Calculated properties

formula, symmetry, theory, result
Ti4CSe5, "C2/m, No. 12", r2SCAN, imaginary part of the interband dielectric function at 3 eV 8.8; imaginary part of the interband dielectric function at 5 eV 8.7
CaZn4, "Cmcm, No. 63", r2SCAN, imaginary part of the interband dielectric function at 0.5 eV 79; imaginary part of the interband dielectric function at 0.75 eV 51; imaginary part of the interband dielectric function at 1 eV 36; imaginary part of the interband dielectric function at 1.25 eV 27; imaginary part of the interband dielectric function at 1.5 eV 29; imaginary part of the interband dielectric function at 2 eV 14
MnIrSi, P-62m, r2SCAN, imaginary part of the interband dielectric function at 0.5 eV 26; imaginary part of the interband dielectric function at 0.75 eV 28; imaginary part of the interband dielectric function at 1 eV 20; imaginary part of the interband dielectric function at 1.25 eV 26; imaginary part of the interband dielectric function at 1.5 eV 27; imaginary part of the interband dielectric function at 2 eV 15
BaPd5Au7, "Imm2, No. 44", r2SCAN, imaginary part of the interband dielectric function at 0.5 eV 96; imaginary part of the interband dielectric function at 0.75 eV 50; imaginary part of the interband dielectric function at 1 eV 28; imaginary part of the interband dielectric function at 1.25 eV 22; imaginary part of the interband dielectric function at 1.5 eV 19; imaginary part of the interband dielectric function at 2 eV 14
Mg2Ag5Ga4, "Immm, No. 71", r2SCAN, imaginary part of the interband dielectric function at 3 eV 11; imaginary part of the interband dielectric function at 5 eV 3.3
YCuSn, "P6_3mc, No. 186", r2SCAN, imaginary part of the interband dielectric function at 3 eV 11; imaginary part of the interband dielectric function at 5 eV 9.7
Cu2Si, "C2/m, No. 12", r2SCAN, imaginary part of the interband dielectric function at 0.5 eV 44; imaginary part of the interband dielectric function at 0.75 eV 46; imaginary part of the interband dielectric function at 1 eV 37; imaginary part of the interband dielectric function at 1.25 eV 36; imaginary part of the interband dielectric function at 1.5 eV 30; imaginary part of the interband dielectric function at 2 eV 24
V12IrGe3, "Pmmm, No. 47", r2SCAN, imaginary part of the interband dielectric function at 3 eV 19; imaginary part of the interband dielectric function at 5 eV 10